Simulation summary

The (110) surface of Rh4CoAl5 (P4/mmm) (8.3 Å film) was studied in HISS, where its calculated band gap equals 0.00 eV. Tl4Ga4S6TeSe (Cm) was studied in optB88-vdW, where its calculated band gap equals 0.60 eV. A (001) slab of ScRhAs (scandium rhodium arsenide) (Pnma) (d_slab = 3.7 Å) was studied in PBEsol, where its calculated band gap equals 0.00 eV. Experiment gives bulk PtCu3 (disordered fcc (A1), Fm-3m) a band gap of 0 eV (metallic, no gap). Within BLYP, the (0001) surface of PtCu3 (P63/mmc) (8.4 Å film) is found to have a calculated band gap of 0.00 eV. A 2D sheet of RuInI6 (ruthenium indium iodide) (C2) (1L nanosheet) was studied in PBEsol+DMFT, where its calculated band gap equals 0.00 eV. Within PBEsol, Zr2Pd2InBi (I-42d) is found to have a calculated band gap of 0.43 eV. Within HSE06, a (100) slab of Pd-Ni compound Pd2Ni (I4/mmm) (d_slab = 6.8 Å) is found to have a calculated band gap of 0.00 eV. Within r2SCAN, InGa2BAs4 (R3m) is found to have a calculated band gap of 0.00 eV. Co4Pt6Ni2CuAu3 (P1) was studied in HSE06, where its calculated band gap equals 0.00 eV. Within r2SCAN+D4, Mg2Zn3S5 (Imm2) is found to have a calculated band gap of 3.15 eV. Within PBEsol, a (11-20) slab of Co-Ni-Cu compound CoNiCu2 (P3m1) (d_slab = 5.0 Å) is found to have a calculated band gap of 0.00 eV. Within HSEsol, a (11-20) slab of V4InAlC2 (vanadium indium aluminum carbide) (P-6m2) (d_slab = 7.3 Å) is found to have a calculated band gap of 0.00 eV. Within PBEsol+DMFT, WMoSTe2Se (Pm) is found to have a calculated band gap of 0.96 eV. Within PBEsol, the (010) surface of Ca2NiC2 (P-3m1) (8.9 Å film) is found to have a calculated band gap of 0.00 eV. Within HSE06, a film, in (10-10) orientation, of Pd2Te3 (palladium telluride) (thickness ≈ 11 Å, Se substituted for the outermost Te) is found to have a calculated band gap of 0.00 eV. A (11-20) slab of Zn-Sn-Bi compound ZnSn2Bi (R3m) (d_slab = 8.7 Å) was studied in HSE06, where its calculated band gap equals 0.00 eV.